DFT results

tetragonal Sr2Pd4Ga3Sb (P-4m2); r2SCAN meta-GGA; incompressibility 86 GPa
cubic WFe4Zn (F-43m); r2SCAN meta-GGA; volume-normalised absorption cross-section of a small spherical particle in water over 400–700 nm 11 μm²/μm³; volume-normalised absorption cross-section of a small spherical particle in water over 700–1350 nm 3.8 μm²/μm³
Sm3Os (Pnma); r2SCAN meta-GGA; Re εr at 633 nm wavelength 2.1; absorptive part ε2 of the complex permittivity for 633 nm light 23
rhombohedral Tl2U3NpO12 (R-3m); r2SCAN+U; average QTAIM atomic volume of Tl 38.0 Å³; average QTAIM atomic volume of U 14.4 Å³; average QTAIM atomic volume of Np 16.9 Å³; average QTAIM atomic volume of O 17.1 Å³
monoclinic Cd(VO)2(PO4)2 (P2_1/c); r2SCAN+U; number of electrons in occupied 2p states per O atom 5.0; centre of gravity of the occupied O 2p states with respect to the top of the valence band -4.22 eV
orthorhombic SrZnIn2 (Cmcm); r2SCAN meta-GGA; dip position in the reflection spectrum 410 nm; R at the reflectance dip 53 %
monoclinic La5B2N6 (C2/m); r2SCAN meta-GGA; intraband plasma frequency 1.92 eV; RMS Fermi velocity 4.87 ×10⁵ m/s; ρ·λ 66.0 ×10⁻¹⁶ Ω m²; min. plasma freq. 1.11 eV; maximum plasma frequency 2.62 eV; resistivity × MFP along the best axis 35.5 ×10⁻¹⁶ Ω m²
tetragonal LaRh3As (I4mm); r2SCAN meta-GGA; average QTAIM atomic volume of La 20.0 Å³; average QTAIM atomic volume of Rh 18.4 Å³; average QTAIM atomic volume of As 15.9 Å³